Calculated properties

Compound & Symmetry & System & Functional & Remark & Result \\
\hline
Sn3Si2Ge & Imm2 & -1% biaxial strain in the (001) plane & PBEsol & without LO-TO splitting & highest phonon wavenumber at q = 0 (without LO–TO splitting) 385 cm^-1 \\
Al3PAs2 & Pmm2 & - & r2SCAN & - & theoretical density 3.282 g/cm3; mean nearest-neighbour distance 2.412 angstrom; cell parameter a 3.967 angstrom; unit-cell parameter b 11.91 angstrom; cell length c 5.606 angstrom; mean distance between the aluminum site and the 4 closest atoms 2.430 angstrom \\
IrNaAg$_{2}$H$_{6}$ & Fm$\bar{3}$m & - & GW (G0W0 from HSE06) & - & calculated band gap 4.63 eV \\
Sc6CuAuIn4 & I4/mmm & - & PET-OMat-S (machine-learned potential) & - & G$_{VRH}$ 38.36 GPa; Young's modulus (Voigt–Reuss–Hill average) 97.83 GPa; maximum phonon frequency at Γ (simulation cell) 229.7 cm^-1; formation energy referenced to the P4/mmm phases of Sc$_{3}$AuIn$_{2}$ and Sc$_{3}$CuIn$_{2}$ 0.381 meV atom⁻¹; Poisson's ratio ν$_{H}$ in the Hill approximation 0.275; aggregate compressional wave velocity V$_{P}$ 4.390 km/s \\